Simulation summary

a (112̄0)-oriented hexagonal ZnCaOS surface [P6₃mc, No. 186] (t_film = 7.5 Å) was studied in r2SCAN+D3(BJ)-ATM, where its valence band maximum below the vacuum level equals 5.45 eV.
Within r2SCAN, the (101) surface of Rb2TeBr6 [I4/m] (6.2 Å film) is found to have a valence band maximum below the vacuum level of 6.32 eV.
The (11-20) surface of MgCN2 [R-3m] (4.9 Å film) was studied in LDA, where its valence band maximum below the vacuum level equals 5.37 eV.
A 2D sheet of rhombohedral ScI₃ [R3̄, No. 148] (4-layer-thick film) was studied in rVV10, where its valence band maximum below the vacuum level equals 6.20 eV.
a (100)-oriented tetragonal ordered Ga₀.₂Al₀.₈As₀.₈Sb₀.₂ surface [I4̄m2, No. 119] (t_film = 6.1 Å) was studied in SCAN+rVV10, where its valence band maximum below the vacuum level equals 5.10 eV.
Within LAK, the (001) surface of MgBi2O6 [P42/mnm] (19.6 Å film) is found to have a valence band maximum below the vacuum level of 6.90 eV.
a (001)-oriented monoclinic ZnSr₂O₃ surface [C2/c, No. 15] (t_film = 11.8 Å) was studied in r2SCAN, where its valence band maximum below the vacuum level equals 4.59 eV.
The (100) surface of BeCu2Br4 [I-42m] (5.6 Å film) was studied in r2SCAN+SOC, where its valence band maximum below the vacuum level equals 5.72 eV.
The (010) surface of In4GaPSb4 [Cm] (8.9 Å film) was studied in r2SCAN+D3(BJ), where its valence band maximum below the vacuum level equals 4.86 eV.
Within SCAN+rVV10, the (11-20) surface of KClF2 [R-3m] (6.5 Å film) is found to have a valence band maximum below the vacuum level of 6.41 eV.
The (010) surface of HgZnSe2 [Cm] (4.1 Å film) was studied in SG4, where its valence band maximum below the vacuum level equals 5.45 eV.
Within PBEsol, the (100) surface of K2NaNbSe4 [I-42m] (12.0 Å film) is found to have a valence band maximum below the vacuum level of 5.60 eV.
A neutral missing Se atom (3-fold site) in a sheet of ScSe₂ (simulation box of 36 atoms) was studied in PBEsol, where its valence band maximum below the vacuum level equals 5.90 eV.
Within HLE17, a (112̄0)-oriented trigonal Ga₄NP₂As surface [P3m1, No. 156] (t_film = 9.3 Å) (remark: doubtful: the cells may differ in a second way, such as a distortion that only some of them made, so their differences needn't come from the stated change) is found to have a valence band maximum below the vacuum level of 6.21 eV.
Within r2SCAN, a neutral missing O atom (site 5 of 6) in a sheet of HBiSe₂O₆ (simulation box of 30 atoms) (remark: doubtful) is found to have a valence band maximum below the vacuum level of 5.01 eV.
The (11-20) surface of KBiSeTe [R3m] (4.4 Å film) was studied in r2SCAN, where its valence band maximum below the vacuum level equals 4.63 eV.
a (112̄0)-oriented rhombohedral Al₂Ga₂NP₃ surface [R3m, No. 160] (t_film = 7.3 Å) was studied in r2SCAN+D3(BJ), where its valence band maximum below the vacuum level equals 5.73 eV.
a (110)-oriented tetragonal NbAlO₄ surface [I4₁md, No. 109] (t_film = 9.1 Å) was studied in vdW-DF2, where its valence band maximum below the vacuum level equals 8.23 eV.
A neutral missing S atom (next to 1 As and 2 In) in a sheet of InAsS₃ (simulation box of 20 atoms) was studied in r2SCAN (remark: doubtful), where its valence band maximum below the vacuum level equals 5.66 eV.
Within PBEsol+U, a (110)-oriented monoclinic CrSc₂F₈ surface [C2/m, No. 12] (t_film = 5.1 Å) is found to have a valence band maximum below the vacuum level of 6.87 eV.
Within sX-LDA, a (010)-oriented monoclinic Cs₂NH₅ surface [Cm, No. 8] (t_film = 4.4 Å) is found to have a valence band maximum below the vacuum level of 3.58 eV.
The (100) surface of CdHg4SSe4 [I-4m2] (8.6 Å film) was studied in PBEsol, where its valence band maximum below the vacuum level equals 5.39 eV.
Within rVV10, a sheet of SiTe2 [P21/c] (2 layers) is found to have a valence band maximum below the vacuum level of 5.11 eV.
a (100)-oriented orthorhombic VAgRb₂Se₄ surface [Fddd, No. 70] (t_film = 7.4 Å) was studied in HSE06 (remark: doubtful), where its valence band maximum below the vacuum level equals 3.86 eV.
Within HISS, a (010)-oriented orthorhombic NiSrF₄ surface [Cmc2₁, No. 36] (t_film = 14.3 Å) (remark: not the ground state) is found to have a valence band maximum below the vacuum level of 8.59 eV.
a (010)-oriented triclinic GaCsCl₃ surface [P1̄, No. 2] (t_film = 13.3 Å) was studied in PBEsol, where its valence band maximum below the vacuum level equals 5.90 eV.
A thin film exposing the (112̄0) face of BiSn₃LiTe₅ (thickness: approx. 9 Å, indexing: ordered cell) was studied in HSE06, where its valence band maximum below the vacuum level equals 4.73 eV.
Within HSE06, a (112̄0)-oriented trigonal CuLaMgP₂ surface [P3m1, No. 156] (t_film = 4.1 Å) is found to have a valence band maximum below the vacuum level of 4.16 eV.
Within rVV10, a 2D sheet of trigonal InSbSSe₂ [P3m1, No. 156] (1-layer slab) (remark: doubtful) is found to have a valence band maximum below the vacuum level of 5.58 eV.
a (110)-oriented monoclinic Ba₄SiCl₄ surface [C2/m, No. 12] (t_film = 13.2 Å) was studied in PBEsol, where its valence band maximum below the vacuum level equals 2.78 eV.
a (112̄0)-oriented rhombohedral YNaSSe surface [R3m, No. 160] (t_film = 6.0 Å) was studied in PBEsol, where its valence band maximum below the vacuum level equals 4.51 eV.
a (112̄0)-oriented rhombohedral HfPbO₃ surface [R3̄, No. 148] (t_film = 5.6 Å) was studied in HSE12s, where its valence band maximum below the vacuum level equals 6.15 eV.